First-principles data

crystal & symmetry & system & theory & remark & magnetization M [Bohr magnetons per atom] \\
\hline
NbMn₄Mg & F4̄3m & - & HSE06 & - & 2.18 \\
CoCu2In2 & P3m1 & at 8 GPa & HSE12s & doubtful: the run may have ended in a false, metastable or unconverged electronic or spin state & 0.44 \\
Mn₂RhB₂ & Cmmm & shear strain of +1.5% between the [010] and [001] directions & vdW-DF-cx & - & 1.11 \\
Cu₂MnGeS₂Te₂ & Fmm2 & - & HSE06 & - & 0.62 \\
CaMnF₆ & R3̄ & uniaxially strained by -1.5% along [0001] & r2SCAN & - & 0.38 \\
RuSF & P3m1 & - & r²SCAN-L & - & 0.25 \\
CrTiSi₃C₅ & P3m1 & +1% (0001) biaxial strain & LDA & - & 0.20 \\
TiV2Co6Sn3 & Immm & at 16 GPa & r²SCAN+rVV10 & - & 0.67 \\
Sr₆AlFeO₂ & Fm3̄m & uniaxially strained by -1.5% along [111] & BEEF-vdW & - & 0.10 \\
IrCoCuAl₃ & P4mm & - & PBEsol+SOC & - & 0.05 \\
CoSnSi & F-43m & on the lattice of CoAlSi & N12 & - & 0.00 \\
Fe2Pd4CuPt & Cmmm & - & r2SCAN & - & 1.01 \\